Br3 Cl3 K2 W1 (Fmm2) by DFT-PBE (remark: doubtful: the cell and its end members may not have kept one structure) => energy of mixing from K2WCl6 and K2WBr6 in the Fm-3m structure 2.539 meV/atom